Relaxed structures from a DFT study of the reaction O-Al(NMe2)2* + H2O → O-Al(NMe2)(OH)* + HNMe2 (co-reactant's ligand exchange; following O-H* + Al(NMe2)3 → O-Al(NMe2)2* + HNMe2; the grafted Al is bonded to one O and one OH of the surface) on α-cristobalite SiO2(101) with 4.9 single silanols per nm²

They can include metastable forms, forms that only their symmetry keeps from distorting, and reference structures, such as a clean host or a free molecule. Many lattices were held, and may come from another functional. Learned potentials proposed many of the starting structures, and made any amorphous part.

A slab (1 Al, 4 C, 27 H, 2 N, 64 O and 32 Si atoms), relaxed in r2SCAN+rVV10 with the first 40 atoms held:
130
Lattice="12.8567 0 0 -2.0524 12.6918 0 0 0 25" pbc="T T F"
H 7.08 2.814 6
H 3.353 5.987 6
H -0.375 9.16 6
H 8.755 12.333 6
H 1.73 0.184 6.474
H 10.859 3.357 6.474
H 7.132 6.53 6.474
H 3.405 9.703 6.474
O 5.86 1.102 7.332
O 2.133 4.275 7.332
O 11.262 7.448 7.332
O 7.535 10.621 7.332
Si 6.589 2.542 7.355
Si 2.862 5.715 7.355
Si -0.866 8.888 7.355
Si 8.264 12.061 7.355
Si 2.254 0.295 7.843
O 9.267 0.518 7.774
Si 11.383 3.467 7.843
O 5.539 3.691 7.774
Si 7.656 6.64 7.843
O 1.812 6.864 7.774
Si 3.929 9.813 7.843
O 10.941 10.037 7.774
O 0 2.816 7.898
O 9.129 5.989 7.898
O 5.402 9.162 7.898
O 1.675 12.335 7.898
Si 5.232 0.017 8.345
O 2.383 1.84 8.29
Si 1.505 3.19 8.345
O 11.512 5.013 8.29
Si 10.634 6.363 8.345
O 7.785 8.186 8.29
Si 6.907 9.536 8.345
O 4.058 11.358 8.29
O 7.806 2.577 8.414
O 4.078 5.75 8.414
O 0.351 8.923 8.414
O 9.481 12.096 8.414
Si 9.108 1.72 8.854
O 10.407 2.678 8.867
Si 5.378 4.893 8.856
O 6.681 5.849 8.864
Si 1.651 8.063 8.851
O 2.953 9.022 8.865
Si 10.782 11.236 8.854
O -0.776 12.195 8.865
O 5.229 0.679 9.815
O 1.517 3.836 9.821
O 10.649 7.005 9.824
O 6.917 10.189 9.823
O 1.463 7.461 10.337
O 10.593 10.645 10.345
O 8.938 1.146 10.362
O 5.194 4.329 10.359
Si 4.506 0.477 11.241
O 9.161 5.37 11.243
O 5.445 8.531 11.23
O 1.677 11.752 11.231
O 0.033 2.214 11.258
Si 0.838 3.624 11.265
Si 9.962 6.78 11.261
Si 6.244 9.935 11.26
O 3.535 1.711 11.579
O -0.175 4.849 11.569
O 8.95 8 11.578
O 5.216 11.144 11.605
Si 9.403 1.384 11.898
Si 5.638 4.552 11.903
Si 1.919 7.727 11.87
Si 11.067 10.878 11.88
O 10.862 0.787 12.214
O 7.11 3.943 12.176
O 3.384 7.112 12.16
O 2.05 9.302 12.166
O -0.327 10.266 12.155
O -1.682 12.453 12.208
O 5.711 0.497 12.345
O 9.482 2.949 12.266
O 5.767 6.123 12.268
Si 12.43 1.148 12.399
O 1.982 3.661 12.401
Si 8.656 4.332 12.389
O 11.109 6.802 12.402
Si 4.93 7.497 12.381
O 7.396 9.974 12.395
Si 1.224 10.681 12.383
Si -0.406 5.955 12.733
Si 8.728 9.113 12.737
Si 4.978 12.336 12.654
O 8.319 0.586 12.828
Si 3.297 2.787 12.792
O 4.581 3.786 12.849
O 0.85 6.971 12.827
O 9.993 10.115 12.828
O 8.909 5.012 13.85
O 5.172 8.212 13.829
O 1.57 11.297 13.805
O -0.125 1.784 13.865
H 0.809 1.768 14.141
O -0.746 5.223 14.148
O 4.532 11.632 14.119
O 2.969 2.068 14.18
H 9.825 4.977 14.166
H 6.079 8.163 14.165
O 8.374 8.383 14.151
H 8.76 7.514 14.313
H 4.897 10.758 14.349
H -0.285 4.401 14.35
H 6.297 1.671 14.633
H 3.675 1.45 14.683
Al 2.771 11.661 14.985
H 1.782 8.948 15.226
N 4.668 0.713 15.587
C 5.797 1.645 15.604
H 5.442 2.665 15.807
H 3.177 8.23 16.049
C 2.426 9.035 16.105
N 3.045 10.344 16.158
H 6.543 1.393 16.372
H 3.075 0.116 16.846
C 3.926 0.804 16.854
H 3.535 1.82 16.991
H 1.804 8.841 16.995
C 3.868 10.51 17.336
H 4.341 11.499 17.349
H 4.675 9.759 17.386
H 4.552 0.559 17.723
H 3.286 10.413 18.268

A slab (1 Al, 4 C, 27 H, 2 N, 64 O and 32 Si atoms), relaxed in r2SCAN+rVV10 with the first 40 atoms held:
130
Lattice="12.8567 0 0 -2.0524 12.6918 0 0 0 25" pbc="T T F"
H 7.08 2.814 6
H 3.353 5.987 6
H -0.375 9.16 6
H 8.755 12.333 6
H 1.73 0.184 6.474
H 10.859 3.357 6.474
H 7.132 6.53 6.474
H 3.405 9.703 6.474
O 5.86 1.102 7.332
O 2.133 4.275 7.332
O 11.262 7.448 7.332
O 7.535 10.621 7.332
Si 6.589 2.542 7.355
Si 2.862 5.715 7.355
Si -0.866 8.888 7.355
Si 8.264 12.061 7.355
Si 2.254 0.295 7.843
O 9.267 0.518 7.774
Si 11.383 3.467 7.843
O 5.539 3.691 7.774
Si 7.656 6.64 7.843
O 1.812 6.864 7.774
Si 3.929 9.813 7.843
O 10.941 10.037 7.774
O 0 2.816 7.898
O 9.129 5.989 7.898
O 5.402 9.162 7.898
O 1.675 12.335 7.898
Si 5.232 0.017 8.345
O 2.383 1.84 8.29
Si 1.505 3.19 8.345
O 11.512 5.013 8.29
Si 10.634 6.363 8.345
O 7.785 8.186 8.29
Si 6.907 9.536 8.345
O 4.058 11.358 8.29
O 7.806 2.577 8.414
O 4.078 5.75 8.414
O 0.351 8.923 8.414
O 9.481 12.096 8.414
Si 10.778 11.239 8.848
Si 9.102 1.718 8.856
O 10.407 2.672 8.865
Si 5.38 4.892 8.856
O 6.681 5.849 8.864
Si 1.652 8.07 8.858
O 2.955 9.022 8.866
O -0.772 12.189 8.867
O 5.281 0.638 9.826
O 1.516 3.794 9.841
O 10.654 7.003 9.826
O 6.939 10.181 9.819
O 10.567 10.648 10.338
O 8.876 1.151 10.35
O 5.189 4.336 10.359
O 1.457 7.568 10.386
Si 4.56 0.47 11.249
O 9.195 5.33 11.233
O 5.422 8.538 11.205
Si 6.225 9.946 11.238
O 1.647 11.771 11.246
O -0.026 2.226 11.312
Si 0.848 3.588 11.296
Si 9.97 6.752 11.262
O 3.592 1.726 11.489
O 5.211 11.165 11.534
O -0.109 4.864 11.582
O 8.941 7.959 11.583
Si 9.343 1.342 11.892
Si 5.63 4.563 11.903
Si 1.894 7.784 11.933
Si 10.984 10.897 11.879
O 10.807 0.715 12.111
O 7.106 3.97 12.167
O 3.363 7.191 12.207
O -0.396 10.289 12.17
O -1.726 12.456 12.237
O 9.459 2.908 12.283
O 5.731 6.137 12.267
O 1.994 9.363 12.342
O 5.684 0.407 12.41
Si 12.338 1.144 12.431
O 1.998 3.578 12.431
Si 8.663 4.307 12.385
O 11.118 6.781 12.404
Si 4.927 7.527 12.381
O 7.363 9.94 12.389
Si 1.132 10.719 12.35
Si 8.688 9.076 12.73
Si 4.968 12.239 12.728
O 8.276 0.561 12.833
Si 3.347 2.731 12.757
O 4.575 3.793 12.845
Si -0.394 5.945 12.751
O 9.942 10.097 12.823
O 0.83 7.005 12.865
O 8.916 5.015 13.836
O 5.201 8.25 13.821
O 1.338 11.493 13.842
O -0.272 1.721 13.906
O 3.21 1.863 14.074
H 6.112 8.196 14.147
O 8.351 8.342 14.146
O 4.644 11.431 14.103
H 9.823 4.955 14.171
O -0.72 5.186 14.154
H 4.958 10.519 14.168
H 2.236 11.399 14.244
H -0.325 4.316 14.297
H 8.691 7.446 14.272
H 0.361 1.13 14.496
H -1.213 10.985 14.782
Al 2.992 0.405 14.954
N 1.238 0.245 15.491
H 5.507 1.724 15.495
C -1.494 11.649 15.602
H 10.271 11.776 15.566
N 4.345 0.076 16.078
H 6.432 0.389 16.206
C 5.487 0.949 16.266
H -1.254 11.135 16.545
H 1.478 2.027 16.606
C 0.973 1.059 16.687
H -0.103 1.252 16.79
H 1.37 11.072 16.922
H 3.141 11.068 17.022
C 2.248 11.713 17.069
H 5.462 1.451 17.247
H 1.32 0.568 17.607
H 2.194 12.109 18.097

A slab (1 Al, 4 C, 27 H, 2 N, 64 O and 32 Si atoms), relaxed in r2SCAN+rVV10 with the first 40 atoms held:
130
Lattice="12.8567 0 0 -2.0524 12.6918 0 0 0 25" pbc="T T F"
H 7.08 2.814 6
H 3.353 5.987 6
H -0.375 9.16 6
H 8.755 12.333 6
H 1.73 0.184 6.474
H 10.859 3.357 6.474
H 7.132 6.53 6.474
H 3.405 9.703 6.474
O 5.86 1.102 7.332
O 2.133 4.275 7.332
O 11.262 7.448 7.332
O 7.535 10.621 7.332
Si 6.589 2.542 7.355
Si 2.862 5.715 7.355
Si -0.866 8.888 7.355
Si 8.264 12.061 7.355
Si 2.254 0.294 7.843
O 9.266 0.518 7.774
Si 11.383 3.467 7.843
O 5.539 3.691 7.774
Si 7.656 6.64 7.843
O 1.812 6.864 7.774
Si 3.929 9.813 7.843
O 10.942 10.037 7.774
O 0 2.816 7.898
O 9.129 5.989 7.898
O 5.402 9.162 7.898
O 1.675 12.335 7.898
Si 5.232 0.017 8.345
O 2.383 1.84 8.29
Si 1.505 3.19 8.345
O 11.512 5.013 8.29
Si 10.634 6.363 8.345
O 7.785 8.186 8.29
Si 6.907 9.536 8.345
O 4.058 11.358 8.29
O 7.806 2.577 8.414
O 4.078 5.75 8.414
O 0.351 8.923 8.414
O 9.48 12.096 8.414
Si 9.108 1.72 8.853
O 10.408 2.678 8.867
Si 5.378 4.893 8.856
O 6.68 5.849 8.864
Si 1.651 8.063 8.851
O 2.953 9.022 8.865
Si 10.782 11.237 8.854
O -0.776 12.196 8.865
O 5.23 0.679 9.815
O 1.518 3.839 9.82
O 10.648 7.007 9.824
O 6.915 10.19 9.823
O 1.464 7.458 10.336
O 10.594 10.647 10.346
O 8.938 1.144 10.361
O 5.195 4.328 10.359
Si 4.507 0.483 11.243
O 9.156 5.382 11.249
O 5.443 8.54 11.236
O 1.677 11.76 11.238
O 0.033 2.22 11.257
Si 0.838 3.629 11.263
Si 9.962 6.789 11.262
Si 6.243 9.943 11.262
O 3.538 1.719 11.575
O -0.174 4.856 11.566
O 8.955 8.013 11.579
O 5.218 11.155 11.608
Si 9.405 1.389 11.896
Si 5.64 4.554 11.902
Si 1.921 7.727 11.867
Si 11.07 10.885 11.881
O 10.864 0.791 12.212
O 7.11 3.943 12.176
O 3.386 7.113 12.159
O 2.052 9.303 12.156
O -0.325 10.271 12.157
O -1.677 12.46 12.204
O 5.711 0.506 12.348
O 9.487 2.956 12.254
O 5.771 6.127 12.26
Si 12.43 1.153 12.397
O 1.982 3.666 12.4
Si 8.657 4.335 12.389
O 11.111 6.808 12.402
Si 4.932 7.498 12.382
O 7.396 9.985 12.395
Si 1.227 10.68 12.383
Si -0.404 5.961 12.731
Si 8.73 9.126 12.738
Si 4.98 12.347 12.656
O 8.321 0.598 12.83
Si 3.298 2.792 12.79
O 0.852 6.976 12.827
O 9.994 10.126 12.831
O 4.581 3.793 12.85
O 5.174 8.204 13.834
O 1.577 11.284 13.809
O -0.126 1.788 13.864
O 8.91 5.002 13.856
H 0.808 1.773 14.14
O -0.743 5.227 14.147
O 4.537 11.647 14.125
O 2.967 2.069 14.175
H 9.827 4.97 14.168
H 6.082 8.157 14.169
O 8.373 8.398 14.152
H -0.281 4.405 14.349
H 8.78 7.542 14.331
H 4.915 10.784 14.368
H 3.668 1.445 14.678
H 6.299 1.675 14.708
Al 2.776 11.656 14.989
H 1.837 8.925 15.203
N 4.644 0.701 15.597
C 5.761 1.645 15.658
H 5.388 2.661 15.846
H 3.209 8.222 16.073
C 2.454 9.023 16.1
N 3.067 10.335 16.157
H 6.479 1.401 16.455
H 3.026 0.061 16.801
C 3.863 0.765 16.841
H 3.448 1.773 16.978
H 1.807 8.836 16.973
C 3.871 10.508 17.347
H 4.682 9.763 17.41
H 4.337 11.501 17.365
H 4.467 0.523 17.726
H 3.276 10.409 18.271

A slab (1 Al, 4 C, 27 H, 2 N, 64 O and 32 Si atoms), relaxed in r2SCAN+rVV10 with the first 40 atoms held:
130
Lattice="12.8567 0 0 -2.0524 12.6918 0 0 0 25" pbc="T T F"
H 7.08 2.814 6
H 3.353 5.987 6
H -0.375 9.16 6
H 8.755 12.333 6
H 1.73 0.184 6.474
H 10.859 3.357 6.474
H 7.132 6.53 6.474
H 3.405 9.703 6.474
O 5.86 1.102 7.332
O 2.133 4.275 7.332
O 11.262 7.448 7.332
O 7.535 10.621 7.332
Si 6.589 2.542 7.355
Si 2.862 5.715 7.355
Si -0.866 8.888 7.355
Si 8.264 12.061 7.355
Si 2.254 0.295 7.843
O 9.267 0.518 7.774
Si 11.383 3.467 7.843
O 5.539 3.691 7.774
Si 7.656 6.64 7.843
O 1.812 6.864 7.774
Si 3.929 9.813 7.843
O 10.941 10.037 7.774
O 0 2.816 7.898
O 9.129 5.989 7.898
O 5.402 9.162 7.898
O 1.675 12.335 7.898
Si 5.232 0.017 8.345
O 2.383 1.84 8.29
Si 1.505 3.19 8.345
O 11.512 5.013 8.29
Si 10.634 6.363 8.345
O 7.785 8.186 8.29
Si 6.907 9.536 8.345
O 4.058 11.358 8.29
O 7.806 2.577 8.414
O 4.078 5.75 8.414
O 0.351 8.923 8.414
O 9.481 12.096 8.414
Si 1.644 8.061 8.844
Si 9.107 1.721 8.852
O 10.409 2.674 8.867
Si 5.378 4.899 8.865
O 6.686 5.845 8.863
O 2.952 9.015 8.869
Si 10.781 11.238 8.85
O -0.774 12.195 8.865
O 5.256 0.665 9.822
O 1.548 3.811 9.836
O 10.647 7.007 9.824
O 6.955 10.143 9.838
O 1.385 7.43 10.305
O 10.582 10.656 10.341
O 8.924 1.151 10.36
O 5.182 4.409 10.394
Si 4.544 0.411 11.244
O 0.06 2.161 11.233
O 9.203 5.334 11.238
O 1.714 11.689 11.187
Si 0.877 3.562 11.28
Si 9.982 6.756 11.268
O 5.479 8.469 11.252
Si 6.294 9.863 11.276
O 3.573 1.635 11.607
O -0.134 4.78 11.604
O 8.962 7.958 11.62
O 5.272 11.097 11.569
Si 1.894 7.658 11.82
Si 9.403 1.372 11.893
Si 5.627 4.602 11.947
Si 11.076 10.865 11.87
O 3.357 7.012 12.009
O 2.062 9.23 12.124
O -0.318 10.228 12.092
O 10.867 0.767 12.17
O 7.104 3.987 12.163
O -1.655 12.433 12.236
O 9.46 2.928 12.298
Si 1.236 10.612 12.321
O 5.734 0.398 12.366
Si 12.43 1.118 12.38
O 2.001 3.54 12.444
Si 8.656 4.33 12.394
O 5.712 6.145 12.443
O 11.147 6.757 12.387
Si 4.838 7.515 12.414
O 7.419 9.896 12.435
Si 5.03 12.27 12.629
Si -0.389 5.901 12.747
O 8.341 0.549 12.826
Si 3.354 2.717 12.809
O 0.866 6.921 12.831
Si 8.782 9.073 12.791
O 10.011 10.121 12.825
O 4.596 3.755 12.857
O -0.174 1.786 13.846
O 4.904 8.361 13.792
O 1.584 11.208 13.752
O 8.873 5.023 13.851
H 5.07 10.586 14.139
O 4.652 11.468 14.072
H 0.734 1.718 14.179
O 3.096 1.986 14.22
H 9.786 5.087 14.166
O -0.724 5.18 14.168
H -0.37 4.294 14.308
H 8.369 7.482 14.3
O 8.684 8.391 14.251
H 4.142 8.733 14.348
H 3.743 1.323 14.614
Al 2.895 11.332 14.86
H 1.387 8.817 14.986
H 6.602 1.161 15.359
N 3.239 9.655 15.558
N 4.733 0.244 15.715
H 2.482 7.69 15.801
C 2.127 8.73 15.784
C 5.826 1.115 16.128
H 5.461 2.14 16.285
H 0.802 12.267 16.415
H 5.021 10.277 16.525
C 3.682 0.217 16.737
H 4.655 8.557 16.699
H 1.619 8.915 16.743
C 4.205 9.558 16.655
H 3.27 1.222 16.901
H 6.3 0.79 17.068
H 3.743 9.756 17.634
H 1.995 12.54 17.708

A slab (1 Al, 4 C, 29 H, 2 N, 65 O and 32 Si atoms), relaxed in r2SCAN+rVV10 with the first 40 atoms held:
133
Lattice="12.8567 0 0 -2.0524 12.6918 0 0 0 25" pbc="T T F"
H 7.08 2.814 6
H 3.353 5.987 6
H -0.375 9.16 6
H 8.755 12.333 6
H 1.73 0.184 6.474
H 10.859 3.357 6.474
H 7.132 6.53 6.474
H 3.405 9.703 6.474
O 5.86 1.102 7.332
O 2.133 4.275 7.332
O 11.262 7.448 7.332
O 7.535 10.621 7.332
Si 6.589 2.542 7.355
Si 2.862 5.715 7.355
Si -0.866 8.888 7.355
Si 8.264 12.061 7.355
Si 2.254 0.295 7.843
O 9.267 0.518 7.774
Si 11.383 3.467 7.843
O 5.539 3.691 7.774
Si 7.656 6.64 7.843
O 1.812 6.864 7.774
Si 3.929 9.813 7.843
O 10.941 10.037 7.774
O 0 2.816 7.898
O 9.129 5.989 7.898
O 5.402 9.162 7.898
O 1.675 12.335 7.898
Si 5.232 0.017 8.345
O 2.383 1.84 8.29
Si 1.505 3.19 8.345
O 11.512 5.013 8.29
Si 10.634 6.363 8.345
O 7.785 8.186 8.29
Si 6.907 9.536 8.345
O 4.058 11.358 8.29
O 7.806 2.577 8.414
O 4.078 5.75 8.414
O 0.351 8.923 8.414
O 9.481 12.096 8.414
Si 9.104 1.721 8.843
Si 5.381 4.892 8.847
O 10.41 2.672 8.867
O 6.681 5.85 8.866
Si 1.651 8.065 8.856
O 2.955 9.02 8.865
Si 10.776 11.237 8.85
O -0.775 12.191 8.869
O 5.242 0.662 9.831
O 1.552 3.796 9.841
O 10.683 7.003 9.823
O 6.91 10.178 9.829
O 8.885 1.138 10.33
O 5.209 4.29 10.335
O 10.536 10.662 10.341
O 1.469 7.482 10.353
O 9.288 5.27 11.204
O 5.536 8.459 11.246
O 1.8 11.623 11.201
Si 4.616 0.354 11.288
O 0.127 2.111 11.27
Si 0.914 3.527 11.294
Si 10.036 6.706 11.264
Si 6.297 9.886 11.292
O -0.108 4.729 11.635
O 8.988 7.877 11.623
O 3.585 1.528 11.721
O 5.26 11.048 11.716
Si 9.428 1.308 11.841
Si 5.728 4.492 11.855
Si 1.97 7.675 11.885
Si 11.083 10.797 11.857
O 10.891 0.642 11.985
O -0.298 10.171 11.968
O 7.203 3.873 12.081
O 3.443 7.051 12.101
O 5.839 6.051 12.238
Si 12.414 1.04 12.34
O 9.588 2.863 12.255
Si 8.75 4.241 12.342
O 2.07 9.231 12.292
Si 1.219 10.612 12.34
O -1.66 12.35 12.315
O 5.798 0.36 12.396
O 2.067 3.53 12.431
O 11.198 6.729 12.39
Si 4.99 7.419 12.371
O 7.492 9.907 12.379
O 8.398 0.545 12.817
Si 3.415 2.719 12.809
O 4.693 3.706 12.811
Si -0.336 5.874 12.759
O 0.935 6.868 12.84
Si 8.784 9.016 12.758
O 10.077 9.987 12.838
Si 5.084 12.226 12.809
O 1.324 11.331 13.75
O -0.279 1.764 13.796
O 8.956 4.938 13.805
O 5.171 8.057 13.851
H 9.863 4.914 14.144
O -0.689 5.168 14.188
H 6.078 8.2 14.157
O 8.432 8.312 14.184
O 3.356 2.178 14.34
H 8.718 7.398 14.3
O 4.935 11.737 14.344
H -0.274 4.314 14.356
H 12.632 1.178 14.558
H 2.759 1.476 14.737
H 4.241 11.104 14.747
H 4.714 1.39 14.909
H 2.082 9.009 14.895
H -1.078 11.747 14.918
H 5.973 0.317 14.982
Al 1.838 11.855 15.303
O 5.095 0.585 15.351
H 3.56 8.556 15.742
C 2.661 9.18 15.804
N 3.013 10.595 15.93
C -0.92 12.191 15.905
N 2.458 0.091 15.997
H 0.353 0.261 16.086
H 2.066 8.831 16.663
H -1.101 11.413 16.664
H 4.733 10.242 17.11
C 3.79 10.807 17.148
C 2.596 0.81 17.261
H 3.593 1.249 17.35
H 1.865 1.63 17.326
H 4.041 11.863 17.275
H 3.248 10.475 18.047
H 2.431 0.161 18.135

A slab (1 Al, 4 C, 29 H, 2 N, 65 O and 32 Si atoms), relaxed in r2SCAN+rVV10 with the first 40 atoms held:
133
Lattice="12.8567 0 0 -2.0524 12.6918 0 0 0 25" pbc="T T F"
H 7.08 2.814 6
H 3.353 5.987 6
H -0.375 9.16 6
H 8.755 12.333 6
H 1.73 0.184 6.474
H 10.859 3.357 6.474
H 7.132 6.53 6.474
H 3.405 9.703 6.474
O 5.86 1.102 7.332
O 2.133 4.275 7.332
O 11.262 7.448 7.332
O 7.535 10.621 7.332
Si 6.589 2.542 7.355
Si 2.862 5.715 7.355
Si -0.866 8.888 7.355
Si 8.264 12.061 7.355
Si 2.254 0.295 7.843
O 9.267 0.518 7.774
Si 11.383 3.467 7.843
O 5.539 3.691 7.774
Si 7.656 6.64 7.843
O 1.812 6.864 7.774
Si 3.929 9.813 7.843
O 10.941 10.037 7.774
O 0 2.816 7.898
O 9.129 5.989 7.898
O 5.402 9.162 7.898
O 1.675 12.335 7.898
Si 5.232 0.017 8.345
O 2.383 1.84 8.29
Si 1.505 3.19 8.345
O 11.512 5.013 8.29
Si 10.634 6.363 8.345
O 7.785 8.186 8.29
Si 6.907 9.536 8.345
O 4.058 11.358 8.29
O 7.806 2.577 8.414
O 4.078 5.75 8.414
O 0.351 8.923 8.414
O 9.481 12.096 8.414
Si 9.105 1.721 8.847
Si 10.774 11.236 8.848
O 10.411 2.674 8.866
Si 5.381 4.893 8.852
O 6.682 5.85 8.865
Si 1.649 8.066 8.851
O 2.956 9.016 8.867
O -0.776 12.19 8.87
O 5.249 0.659 9.826
O 1.546 3.798 9.841
O 10.692 7.015 9.818
O 6.923 10.16 9.835
O 8.909 1.146 10.341
O 1.445 7.485 10.346
O 10.515 10.651 10.329
O 5.21 4.323 10.355
O 9.297 5.281 11.187
O 1.824 11.646 11.248
Si 4.639 0.381 11.296
O 0.168 2.113 11.32
Si 0.937 3.538 11.308
Si 10.039 6.718 11.255
O 5.528 8.502 11.318
Si 6.314 9.92 11.309
O 8.987 7.883 11.616
O 3.604 1.569 11.682
O -0.097 4.731 11.651
O 5.318 11.122 11.69
Si 11.095 10.779 11.832
Si 9.447 1.33 11.855
Si 5.734 4.521 11.876
Si 1.96 7.677 11.868
O -0.285 10.146 11.886
O 10.911 0.665 12.017
O 7.214 3.911 12.084
O 3.427 7.032 12.058
O 9.607 2.891 12.254
Si 8.762 4.265 12.337
O 5.828 6.08 12.284
O 2.083 9.228 12.293
Si 1.209 10.602 12.334
O -1.641 12.329 12.285
O 5.829 0.426 12.385
Si 12.445 1.022 12.36
O 2.103 3.566 12.428
O 11.199 6.734 12.386
Si 4.952 7.435 12.392
O 7.513 9.919 12.397
O 8.42 0.587 12.842
Si 3.445 2.731 12.801
O 4.717 3.719 12.841
Si -0.336 5.884 12.761
O 0.931 6.884 12.843
Si 8.801 9.015 12.762
O 10.106 9.973 12.833
Si 5.095 12.271 12.814
O -0.206 1.693 13.842
O 8.972 4.98 13.793
O 1.226 11.251 13.777
O 5.007 8.055 13.9
H 9.878 4.952 14.135
O -0.681 5.202 14.204
H 8.684 7.358 14.249
H 5.877 8.333 14.214
O 8.486 8.302 14.189
O 3.321 2.12 14.307
O 4.879 11.606 14.262
H -0.241 4.368 14.402
H 2.52 1.618 14.499
H 12.437 1.13 14.593
H 1.364 8.66 14.803
H 4.249 12.128 14.848
H 3.453 9.835 14.923
H -1.059 10.846 15.169
H 4.836 0.927 15.389
Al 1.733 11.545 15.394
O 5.053 0.025 15.652
C 1.958 8.69 15.716
N 2.808 9.903 15.718
H 2.576 7.789 15.769
C -1.014 11.28 16.172
H -1.764 12.094 16.219
N 0.314 11.765 16.468
H 1.288 8.732 16.577
C 3.642 9.961 16.94
H -1.357 10.515 16.888
H 4.319 10.81 16.874
H 4.216 9.037 17.052
H 2.989 10.085 17.807
C 0.387 12.378 17.776
H 1.735 0.531 17.869
H 3.444 0.076 17.963
H 0.138 11.671 18.585

A slab (1 Al, 4 C, 29 H, 2 N, 65 O and 32 Si atoms), relaxed in r2SCAN+rVV10 with the first 40 atoms held:
133
Lattice="12.8567 0 0 -2.0524 12.6918 0 0 0 25" pbc="T T F"
H 7.08 2.814 6
H 3.353 5.987 6
H -0.375 9.16 6
H 8.755 12.333 6
H 1.73 0.184 6.474
H 10.859 3.357 6.474
H 7.132 6.53 6.474
H 3.405 9.703 6.474
O 5.86 1.102 7.332
O 2.133 4.275 7.332
O 11.262 7.448 7.332
O 7.535 10.621 7.332
Si 6.589 2.542 7.355
Si 2.862 5.715 7.355
Si -0.866 8.888 7.355
Si 8.264 12.061 7.355
Si 2.254 0.295 7.843
O 9.267 0.518 7.774
Si 11.383 3.467 7.843
O 5.539 3.691 7.774
Si 7.656 6.64 7.843
O 1.812 6.864 7.774
Si 3.929 9.813 7.843
O 10.941 10.037 7.774
O 0 2.816 7.898
O 9.129 5.989 7.898
O 5.402 9.162 7.898
O 1.675 12.335 7.898
Si 5.232 0.017 8.345
O 2.383 1.84 8.29
Si 1.505 3.19 8.345
O 11.512 5.013 8.29
Si 10.634 6.363 8.345
O 7.785 8.186 8.29
Si 6.907 9.536 8.345
O 4.058 11.358 8.29
O 7.806 2.577 8.414
O 4.078 5.75 8.414
O 0.351 8.923 8.414
O 9.481 12.096 8.414
Si 1.644 8.063 8.838
Si 9.111 1.721 8.857
O 10.405 2.684 8.863
Si 5.375 4.889 8.859
O 6.676 5.852 8.864
O 2.957 9.011 8.87
Si 10.787 11.238 8.851
O -0.774 12.197 8.862
O 5.264 0.69 9.808
O 1.53 3.876 9.794
O 10.642 7.016 9.825
O 6.872 10.141 9.844
O 1.373 7.454 10.304
O 10.636 10.643 10.346
O 8.99 1.143 10.37
O 5.192 4.318 10.359
Si 4.562 0.492 11.247
O 0.091 2.224 11.224
Si 0.881 3.641 11.246
O 1.802 11.726 11.23
O 9.153 5.406 11.254
Si 9.989 6.792 11.278
Si 6.307 9.981 11.341
O 5.536 8.57 11.517
O 3.553 1.693 11.564
O -0.161 4.844 11.554
O 9 8.02 11.646
O 5.284 11.188 11.686
Si 1.915 7.675 11.804
Si 9.479 1.413 11.898
Si 5.637 4.494 11.909
O 3.379 6.994 11.93
Si -1.683 10.908 11.858
O 7.129 3.909 12.141
O 2.125 9.235 12.136
O -0.221 10.287 12.12
O 10.941 0.831 12.24
O 9.543 2.988 12.229
O -1.595 12.481 12.168
O 2.048 3.711 12.344
O 5.759 6.069 12.298
O 5.764 0.537 12.357
Si 12.522 1.177 12.395
Si 8.663 4.334 12.373
O 11.149 6.788 12.406
Si 4.863 7.398 12.396
O 7.549 10.098 12.368
Si 1.342 10.643 12.357
Si -0.373 5.929 12.733
Si 8.842 9.194 12.748
Si 5.039 12.402 12.719
O 8.391 0.649 12.849
Si 3.282 2.739 12.819
O 0.892 6.945 12.828
O 10.132 10.148 12.84
O 4.61 3.717 12.87
O 0.036 1.813 13.841
O 1.732 11.206 13.794
O 8.872 4.992 13.853
O 4.813 7.951 13.949
H 1.005 1.824 14.058
O 2.9 2.006 14.152
H 9.782 4.976 14.182
O -0.682 5.189 14.151
O 8.505 8.595 14.228
O 4.656 11.765 14.211
H -0.27 4.328 14.298
H 8.625 7.652 14.385
H 4.132 7.573 14.517
H 5.348 11.032 14.621
H 6.166 1.793 14.731
H 5.617 9.188 14.79
H 3.889 1.138 14.87
H 7.008 9.841 14.907
Al 2.944 11.584 14.946
O 6.077 9.987 15.143
H 1.889 8.922 15.287
N 4.589 0.665 15.576
C 5.692 1.643 15.702
H 5.291 2.605 16.033
C 2.448 9.069 16.217
N 3.118 10.348 16.227
H 3.166 8.23 16.326
H 6.44 1.296 16.42
H 0.907 12.617 16.699
C 3.795 0.615 16.827
H 3.396 1.611 17.041
H 1.736 8.959 17.051
C 3.888 10.545 17.434
H 4.418 11.504 17.412
H 4.656 9.765 17.566
H 4.411 0.276 17.663
H 3.255 10.537 18.338
